Computed values

DFT-HSE06 predicts that Pb6Cd2TeSSe6 (I4mm) (remark: doubtful: the cell and its end members may not have kept one structure) has a mixing energy relative to Pb3CdSSe3 and Pb3CdTeSe3 in the P4mm structure of 5.774 meV per atom.